DFT results

thallium niobate (TlNbO₃) (space group R3̄)
functional: r2SCAN+rVV10
electrons per atom (filled shells, O 2p): 4.8
band centre from the valence band top (filled shells, O 2p): -3.31 eV

Cu₆Ga₅La₃ (space group Immm)
functional: r2SCAN meta-GGA
electrons per atom (filled shells, La 5d): 2.4
band centre from the Fermi level (filled shells, La 5d): -2.58 eV
electrons per atom (filled shells, La 4f): 0.2
band centre from the Fermi level (filled shells, La 4f): -1.87 eV
electrons per atom (filled shells, Cu 3d): 9.7
band centre from the Fermi level (filled shells, Cu 3d): -3.18 eV

Cu2Au4Zn3 (space group C2/m)
functional: r2SCAN meta-GGA
electrons per atom (filled shells, Cu 3d): 9.8
band centre from the Fermi level (filled shells, Cu 3d): -2.76 eV
electrons per atom (filled shells, Au 5d): 9.8
band centre from the Fermi level (filled shells, Au 5d): -5.17 eV
electrons per atom (filled shells, Zn 3d): 10
band centre from the Fermi level (filled shells, Zn 3d): -7.85 eV

AgAu₃Ca₂Zn₄ (space group P4̄m2)
functional: r2SCAN meta-GGA
electrons per atom (filled shells, Ag 4d): 9.9
band centre from the Fermi level (filled shells, Ag 4d): -5.13 eV
electrons per atom (filled shells, Au 5d): 9.8
band centre from the Fermi level (filled shells, Au 5d): -4.96 eV
electrons per atom (filled shells, Zn 3d): 10
band centre from the Fermi level (filled shells, Zn 3d): -7.58 eV

GaIr₂La₂ (space group Immm)
functional: r2SCAN meta-GGA
electrons per atom (filled shells, Ga 4s): 1.2
band centre from the Fermi level (filled shells, Ga 4s): -7.00 eV
electrons per atom (filled shells, Ga 4p): 2.0
band centre from the Fermi level (filled shells, Ga 4p): -2.99 eV

AgAl₅La₂ (space group Cmcm)
functional: r2SCAN meta-GGA
electrons per atom (filled shells, Al 3p): 2.1
band centre from the Fermi level (filled shells, Al 3p): -2.96 eV

ErNaSe₂ (space group R3̄m)
functional: r2SCAN meta-GGA
electrons per atom (filled shells, Er 5d): 1.8
electrons per atom (filled shells, Se 4p): 4.9
band centre from the valence band top (filled shells, Se 4p): -1.74 eV

AsSc₂Te (space group R3̄m)
functional: r2SCAN meta-GGA
electrons per atom (filled shells, Sc 3d): 1.9
band centre from the Fermi level (filled shells, Sc 3d): -2.93 eV
electrons per atom (filled shells, As 4s): 1.6
band centre from the Fermi level (filled shells, As 4s): -11.57 eV
electrons per atom (filled shells, As 4p): 4.1
band centre from the Fermi level (filled shells, As 4p): -3.50 eV